1. surface reaction Mo(C6H6)(CO)_ads → Mo(CO)_ads + C6H6_ads on Mo(110) with an O precoverage of 8.0 × 10¹⁴ atoms/cm², A = 1.12 nm²: harmonic transition-state theory on RPBE//rev-vdW-DF2 (remark: the layer rearranges into a higher form than its reference, and a lower one may exist; the barrier may be too high, as the path starts above the reactants' lowest state; only an estimate, as no saddle converged) log10(k_f/s⁻¹) at 200 °C -12.6, log10(k_f/s⁻¹) at 300 °C -8.1, log10(k_f/s⁻¹) at 400 °C -5.0, lg(k_rev/s⁻¹) at 300 °C, site-normalised, unit coverages 2.4
2. the reaction Ru(EtCp)2* + H* → Ru(EtCp)* + EtCpH* on Ru(0001) precovered with 10.1 H per nm², 1.59 nm² cell, EtCpH: 1-ethylcyclopentadiene: harmonic transition-state theory on RPBE//rev-vdW-DF2 (remark: the search may have missed a lower arrangement of the layer; the path may rise further; only an estimate, as no saddle converged; may be too fast, as any rise to the separated fragments isn't counted) log10 of the forward rate constant in site⁻¹ s⁻¹ at 200 °C and unit coverages -0.1, log10 of the forward rate constant in site⁻¹ s⁻¹ at 300 °C and unit coverages 2.1, log10 of the forward rate constant in site⁻¹ s⁻¹ at 400 °C and unit coverages 3.7